Calculated properties

According to HSE06, substitutional Fe on the Ga site in monoclinic InGaZnO₄ (P2/m, No. 10) (Ga and Zn ordered in rows, charge 0, spin 5/2, about Cs symmetry, nucleus: Zn with 4 O at 1.97 to 2.00 Å, 3.32 Å from the atom with the most spin, mean of 2 alike) (remark: the isotropic part lacks core polarization) has an isotropic part of the zinc-67 hyperfine coupling of 1.06 MHz and an axial component (A∥ − A_iso)/2 of the ⁶⁷Zn hyperfine tensor of 0.23 MHz.
According to DD-PBE0 on HSE06 geometries, C on O's site in wurtzite ZnO (P63mc) (charge -1, spin 1/2, about C1 symmetry, nucleus: Zn with 1 C at 1.96 Å and 3 O at 1.98 to 2.03 Å, 1.96 Å from the atom with the most spin) (remark: the isotropic part lacks core polarization) has an isotropic part of the zinc-67 hyperfine coupling of 72.7 MHz and an axial component (A∥ − A_iso)/2 of the ⁶⁷Zn hyperfine tensor of 7.59 MHz.